CuCs4P2Cl12 in C2/m | r2SCAN+rVV10 | VB1–VB2 splitting in the spin channel of the VBM 0.19 eV
GdHIBr in P6_3mc | r2SCAN+rVV10 | VB1–VB2 splitting in the spin channel of the VBM 0.02 eV
TcTl2I2Br4 in C2/m | r2SCAN+rVV10 | VB1–VB2 splitting in the spin channel of the VBM 0.01 eV
PuKFr2Br6 in Fm-3m | r2SCAN+rVV10 | VB1–VB2 splitting in the spin channel of the VBM 0.23 eV | energy offset to the valence-band maximum of the other spin channel 1.94 eV